DFT results

According to r²SCAN+rVV10, a freestanding (001)-oriented monoclinic HfO2 (P21/c) thin film with a thickness of 6 cation layers (2×1 cell, bare, doped with 1 Al for Hf and 1 interstitial H per 53 Å² cell, dopants in the middle layers) (remark: not checked against measurements) has a reaction energy for Al doping that consumes corundum and H2O and yields monoclinic HfO2 of 0.838 eV per Al and an absolute change in vacuum-level offset upon doping of 0.05 eV.